Computed values

| compound | symmetry | case | theory | result |
|---|---|---|---|---|
| CsGaO2 | Fd-3m | - | DFT (LDA) | volume 18.2 A^3/atom |
| güggenite (MgCu2O3) | - | [100] axis strained uniaxially by +1% | DFT (r2SCAN) | strain energy 0.765 meV atom⁻¹; uniaxial stress (+ tensile, − compressive) 2.853 GPa |
| Ag2IrCl6 | R-3 | - | BEEF-vdW | computed band gap E_g 0.00 eV |
| TaIr2Al5 | I4/mmm | - | DFT (r2SCAN) | volume 14.8 A^3/atom |